DFT results

crystal; symmetry; system; functional; remark; result
orthorhombic TiGeSi; Cmcm, no. 63; (010) surface plane; r2SCAN; on (010), next to Ge and Ti; "dissociative adsorption barrier of gas-phase H2 (r2SCAN) 0.85 eV; r2SCAN saddle-point energy for H2 dissociation 0.85 eV; energy of dissociatively adsorbed H2 with adjacent fragments, using the r²SCAN functional 0.70 eV"
trigonal calcium magnesium nitride; P-3m1, no. 164; (0001) surface plane; r2SCAN; on (0001), next to Mg and N; "dissociative adsorption barrier of gas-phase H2 (r2SCAN) 0.3 eV; r2SCAN saddle-point energy for H2 dissociation 0.30 eV; energy of dissociatively adsorbed H2 with adjacent fragments, using the r²SCAN functional -0.46 eV"
tetragonal TiPt2Zn intermetallic; I4/mmm, no. 139; (112) surface plane; r2SCAN; on (112), next to Pt; "dissociative adsorption barrier of gas-phase H2 (r2SCAN) 0.17 eV; dissociation barrier of adsorbed H2 (r2SCAN) 0.48 eV; r2SCAN saddle-point energy for H2 dissociation 0.17 eV"
hexagonal thorium beryllium gallium silicide (Th2BeGa2Si3); P6_3/mmc, no. 194; (0001) surface plane; r2SCAN; on (0001), next to Ga and Si; "dissociative adsorption barrier of gas-phase H2 (r2SCAN) 1.43 eV; r2SCAN saddle-point energy for H2 dissociation 1.43 eV; energy of dissociatively adsorbed H2 with adjacent fragments, using the r²SCAN functional 0.45 eV"
hexagonal yttrium palladium antimonide (YPdSb); P6_3mc, no. 186; (10-12) surface plane; r2SCAN; on the Sb side of (10−12), with the saddle 0.17 eV below the gas; dissociative adsorption barrier of gas-phase H2 (r2SCAN) 0 eV
MnRh2Al4; R-3m; (0001) surface; r2SCAN; on (0001), next to Al and Rh; "dissociative adsorption barrier of gas-phase H2 (r2SCAN) 0.22 eV; r2SCAN saddle-point energy for H2 dissociation 0.22 eV; energy of dissociatively adsorbed H2 with adjacent fragments, using the r²SCAN functional -0.69 eV"
titanium nitride; -; (100) surface plane; r2SCAN; on (100), next to N and Ti; "dissociative adsorption barrier of gas-phase H2 (r2SCAN) 0.81 eV; dissociation barrier of adsorbed H2 (r2SCAN) 0.90 eV; r2SCAN saddle-point energy for H2 dissociation 0.81 eV; energy of dissociatively adsorbed H2 with adjacent fragments, using the r²SCAN functional 0.74 eV"
monoclinic Y11HfGe6Se6; C2, no. 5; (010) surface plane; r2SCAN; on the Y5HfGe3Se3 side of (010), next to Ge and Hf; "dissociative adsorption barrier of gas-phase H2 (r2SCAN) 0.55 eV; dissociation barrier of adsorbed H2 (r2SCAN) 0.76 eV; r2SCAN saddle-point energy for H2 dissociation 0.55 eV; energy of dissociatively adsorbed H2 with adjacent fragments, using the r²SCAN functional 0.40 eV"
trigonal lanthanum gallium telluride (La6GaTe5); P-3m1, no. 164; (01-14) surface plane; the study of a molecule's splitting in DFT (r2SCAN, on a path from the gas that only a learned potential relaxed); on (01−14); dissociative adsorption barrier of gas-phase H2 (r2SCAN) 0 eV
rhombohedral Ba2PI; R-3m, no. 166; (10-14) surface plane; r2SCAN; on (10−14), next to Ba and P; "dissociative adsorption barrier of gas-phase H2 (r2SCAN) 0.34 eV; dissociation barrier of adsorbed H2 (r2SCAN) 0.42 eV; r2SCAN saddle-point energy for H2 dissociation 0.34 eV; energy of dissociatively adsorbed H2 with adjacent fragments, using the r²SCAN functional 0.33 eV"
trigonal gallium arsenide (Ga37As34); P3m1, no. 156; (10-10) surface plane; r2SCAN; on the Ga6As5 side of (10−10), nearest to Ga; "dissociative adsorption barrier of gas-phase H2 (r2SCAN) 0.56 eV; dissociation barrier of adsorbed H2 (r2SCAN) 0.63 eV; r2SCAN saddle-point energy for H2 dissociation 0.56 eV"
tetragonal Pt12Si5P; P4/mmm, no. 123; (001) surface plane; r2SCAN; on (001), next to Pt; "dissociative adsorption barrier of gas-phase H2 (r2SCAN) 0.54 eV; r2SCAN saddle-point energy for H2 dissociation 0.54 eV; energy of dissociatively adsorbed H2 with adjacent fragments, using the r²SCAN functional -0.12 eV"
trigonal potassium nickel carbide (K2NiC2); P-3m1, no. 164; (10-10) surface plane; r2SCAN; on (10−10), next to Ni; "dissociative adsorption barrier of gas-phase H2 (r2SCAN) 0.16 eV; dissociation barrier of adsorbed H2 (r2SCAN) 0.23 eV; r2SCAN saddle-point energy for H2 dissociation 0.16 eV; energy of dissociatively adsorbed H2 with adjacent fragments, using the r²SCAN functional 0.12 eV"
orthorhombic hafnium tantalum nitride (HfTaN3); Pnma, no. 62; (110) surface plane; r2SCAN; on (110), next to Hf and N; "dissociative adsorption barrier of gas-phase H2 (r2SCAN) 0.8 eV; dissociation barrier of adsorbed H2 (r2SCAN) 0.89 eV; r2SCAN saddle-point energy for H2 dissociation 0.80 eV"
Zn15PtTe16; I-42m; (110) surface; r2SCAN; on the Zn3PtTe4 side of (110), nearest to Pt; "dissociative adsorption barrier of gas-phase H2 (r2SCAN) 0.23 eV; r2SCAN saddle-point energy for H2 dissociation 0.23 eV"
hexagonal Pd6Ge2Te; P-62m, no. 189; (10-11) surface plane; r2SCAN; on the second side of (10−11), next to Pd; "dissociative adsorption barrier of gas-phase H2 (r2SCAN) 0.07 eV; dissociation barrier of adsorbed H2 (r2SCAN) 0.36 eV; r2SCAN saddle-point energy for H2 dissociation 0.07 eV; energy of dissociatively adsorbed H2 with adjacent fragments, using the r²SCAN functional 0.03 eV"
monoclinic RuSbAs; P2_1/c, no. 14; (100) surface plane; r2SCAN; on (100), nearest to Ru; "dissociative adsorption barrier of gas-phase H2 (r2SCAN) 0.39 eV; energy of dissociatively adsorbed H2 with adjacent fragments, using the r²SCAN functional 0.10 eV"
monoclinic molybdenum rhenium osmium arsenide (MoRe16OsAs42); Cm, no. 8; (100) surface plane; r2SCAN; on the second side of (100), with the saddle 0.45 eV below the gas; dissociative adsorption barrier of gas-phase H2 (r2SCAN) 0 eV
trigonal Rh5CuIn6 intermetallic; P-3m1, no. 164; (11-20) surface plane; r2SCAN; on (11−20), nearest to Rh; dissociative adsorption barrier of gas-phase H2 (r2SCAN) 0.06 eV
tetragonal calcium nickel aluminum silicide (Ca2NiAl4Si2); I4/mmm, no. 139; (001) surface plane; r2SCAN; on (001), next to Ca and Si; "dissociative adsorption barrier of gas-phase H2 (r2SCAN) 0.79 eV; energy of dissociatively adsorbed H2 with adjacent fragments, using the r²SCAN functional 0.52 eV; r2SCAN saddle-point energy for H2 dissociation 0.79 eV"
orthorhombic nickel gallium antimonide (Ni4GaSb3); Pmm2, no. 25; (110) surface plane; r2SCAN; on (110), next to Ni; "dissociative adsorption barrier of gas-phase H2 (r2SCAN) 0.3 eV; r2SCAN saddle-point energy for H2 dissociation 0.30 eV; energy of dissociatively adsorbed H2 with adjacent fragments, using the r²SCAN functional 0.11 eV"
hexagonal K5PS; P6_3/mmc, no. 194; (10-10) surface plane; r2SCAN; on (10−10), next to K and P; "dissociative adsorption barrier of gas-phase H2 (r2SCAN) 0.09 eV; r2SCAN saddle-point energy for H2 dissociation 0.09 eV; energy of dissociatively adsorbed H2 with adjacent fragments, using the r²SCAN functional -0.45 eV"
Ru4Pt3; R-3m; (0001) surface; r2SCAN; on (0001), next to Pt; "dissociative adsorption barrier of gas-phase H2 (r2SCAN) 0.17 eV; r2SCAN saddle-point energy for H2 dissociation 0.17 eV; energy of dissociatively adsorbed H2 with adjacent fragments, using the r²SCAN functional -0.27 eV"
monoclinic HgSe6S2; C2, no. 5; (110) surface plane; r2SCAN; on the HgS side of (110), next to Hg and S; "dissociative adsorption barrier of gas-phase H2 (r2SCAN) 0.81 eV; r2SCAN saddle-point energy for H2 dissociation 0.81 eV; energy of dissociatively adsorbed H2 with adjacent fragments, using the r²SCAN functional -0.02 eV"